Simulation summary

Task: estimate the r²SCAN with a full core hole result for the O atom (of those within 4 Å) whose 1s level changes most at an O vacancy (charge 0) in a-InGaZnO4 (low density, 5.53 g/cc) (remark: such values missed their lab check; a learned potential made the glass; some sites may ionize in a larger cell; some sites include a lasting rearrangement of the glass).
Answer: shift of the centroid of the O K-edge absorption (relative to the same atom without the defect, mean over 32 sites) 0.02 eV, shift of the centroid of the O K-edge absorption (relative to the same atom without the defect, lowest of 32 sites) -0.26 eV, shift of the centroid of the O K-edge absorption (relative to the same atom without the defect, highest of 32 sites) 0.39 eV, scatter (1σ) of the shift of the centroid of the O K-edge absorption (over 32 sites) 0.18 eV, shift of the centroid of the O K-edge absorption (relative to the same atom without the defect, mean over the 5 sites where it's bonded to 2 Ga and 1 Zn) 0.09 eV and shift of the centroid of the O K-edge absorption (relative to the same atom without the defect, mean over the 5 sites where it's bonded to 2 In and 1 Ga) 0.02 eV